Computed values

Task: estimate the DFT-r2SCAN result for Co6Cr2MnGe3 (C2/m).
Answer: near-Fermi-level density of states (DOS, window half-width ≈ 0.4 eV) 0.475 states/eV per atom, spin polarisation near the Fermi level 76.20 % and maximum site-projected spin moment 3.112 Bohr magnetons

Q: What does DFT-PBEsol give for gold incorporated on the copper sublattice (Au_Cu) in CuAsO4 (I-4) (1 in 4)?
A: The ΔE_sub is 0.66 eV.

Q: What does MACE-MPA-0 (machine-learned potential) give for the Ga2NiRuCa (100) surface (I-4m2) (4.1 Å film)?
A: The surface energy γ is 1.07 J/m².

Q: What does r2SCAN+rVV10 give for a neutral vacancy on the platinum sublattice (V_Pt) in PtCo2Ti (P4/mmm) (32-atom cell)?
A: The near-Fermi-level density of states (DOS, window half-width ≈ 0.4 eV) is 0.562 states/eV per atom, the spin polarisation near the Fermi level is -78.27 %, the total spin moment m_s of the cell is 14.23 Bohr magnetons and the maximum site-projected spin moment is 1.381 Bohr magnetons.

Task: estimate the DFT-PBEsol result for the RuCs4O4 (001) surface (I4/m) (8.8 Å film) (remark: not the ground state).
Answer: IP 2.07 eV

Task: estimate the DFT-PBEsol result for theta-aluminum oxide.
Answer: E_form -3.11 eV atom⁻¹
Experimentally, Al2O3 (phase not stated) has a formation enthalpy of -1676 kJ/mol (298.15 K).

Task: estimate the MACE-MPA-0 (machine-learned potential) result for Bi2CaSrO6 (R3).
Answer: polycrystalline Poisson's ratio ν (Hill average) 0.315, v_L (polycrystal) 4.833 km s⁻¹, transverse elastic wave velocity in the polycrystal 2.510 km s⁻¹ and θ_D from the mean sound velocity 332.6 K

Q: What does DFT-PBEsol give for the TiZrSiGe (010) surface (Pm) (9.2 Å film)?
A: The work function Φ is 3.79 eV.

Q: What does DFT-HSE06 give for Na5PO4Te (P4/nmm) (remark: doubtful)?
A: The harmonic mean of the directional hole effective masses is 1.540 m0.

Q: What does rev-vdW-DF2 give for tantalum incorporated on the hafnium sublattice (Ta_Hf) in Zr3Hf2Sb3 (P63/mcm) (1 in 8)?
A: The near-Fermi-level density of states (DOS, window half-width ≈ 0.4 eV) is 0.831 states/eV per atom.

Task: estimate the DFT-r2SCAN result for F substituting for P in chalcopyrite CdGeP2 (I-42d) (1 in 16).
Answer: unit-cell parameter c 10.58 Å, mean distance between the dopant and its 4 nearest neighbours 2.502 Å and change in average atomic volume -1.752 %

Q: What does HISS give for the Mo2V7 (100) surface (C2/m) (4.5 Å film)?
A: The near-Fermi-level density of states (DOS, window half-width ≈ 0.2 eV) is 0.614 states/eV per atom.

Q: What does DFT-HSE06 give for P substituting for O (next to 3 Al and 1 Mg) in Mg2GaAl3O8 (R3m) (1 in 32) (remark: doubtful)?
A: The calculated widest band gap in the vicinity of the Fermi level is 1.734 eV.

Q: What does DFT-PBEsol give for cadmium incorporated on the gallium sublattice (Cd_Ga) (site 2 of 2) in AlGa2B2As5 (R3m) (1 in 6)?
A: The calculated energy separation between the highest filled and lowest empty states is 0.000 eV.

Q: What does DFT-HSE06 give for L12 Pt3Ti (Pm-3m)?
A: The near-Fermi-level density of states (DOS, window half-width ≈ 0.4 eV) is 0.343 states/eV per atom.

Task: estimate the DFT-r2SCAN result for thiospinel Rh2NiS4.
Answer: near-Fermi-level density of states (DOS, window half-width ≈ 0.4 eV) 0.605 states/eV per atom

Q: What does HISS give for an isolated sheet of VPO5 (vanadium oxyphosphate) (P4/nmm) (1 layer)?
A: The calculated smallest direct gap is 4.431 eV and the harmonic mean of the directional hole effective masses is 1.557 m0.

Q: What does HISS give for the GaIn3ScN5 (11-20) surface (R3m) (6.9 Å film)?
A: The IP is 5.81 eV.

Task: estimate the DFT (LDA) result for the (100) surface of ScPtCu (I4mm) (8.4 Å film).
Answer: near-Fermi-level density of states (DOS, window half-width ≈ 0.2 eV) 0.470 states/eV per atom

Q: What does DFT (LDA) give for Mg2Pb10Te3Se6S3 (I4/mmm) (remark: doubtful: it includes the strain energy of another functional's geometry)?
A: The mixing enthalpy with respect to P4/mmm Pb5MgSe3S3 and P4/mmm Pb5MgTe3Se3 is 10.02 meV/atom.

Task: estimate the DFT-r2SCAN result for the AgPdSr2 (010) surface (P21/m) (6.9 Å film).
Answer: near-Fermi-level density of states (DOS, window half-width ≈ 0.2 eV) 0.635 states/eV per atom

Task: estimate the HISS result for the In2Pd (111) surface (Fm-3m) (7.3 Å film) (remark: doubtful).
Answer: work function Φ 4.21 eV

Q: What does DFT-HSE06 give for Zn3STe2 (C222)?
A: The calculated widest band gap in the vicinity of the Fermi level is 1.183 eV and the calculated energy separation between the highest filled and lowest empty states is 1.183 eV.

Task: estimate the r2SCAN+D3(BJ)-ATM result for a neutral vacancy on the iodine sublattice (V_I) in Cu2HgI4 (copper mercury iodide) (P-42m) (28-atom cell, from the pure elements).
Answer: energy of formation 1.84 eV